Computed values

compound, symmetry, method, bulk modulus B_0 [GPa]
SnAl₂ZnO₆, "R3, No. 146", MACE-MPA-0 (machine-learned potential), 183
Ni₄AlPt₃, "Pmm2, No. 25", GGA-PBEsol, 229
Al₄AuNi, "P3m1, No. 156", PET-OMat-S (machine-learned potential), 107
PbBa₂Br₃I₃, "P3, No. 143", PET-OMAD-S (machine-learned potential), 30